compound  space group  system  functional  calculated energy band gap [eV]
LaSb0.756P0.244  Fm-3m  random alloy  HSE06  0.00
Ca(V$_{0.75}$Al$_{0.25}$)$_2$O$_4$  P2$_1$/c  random alloy  HSE06  2.66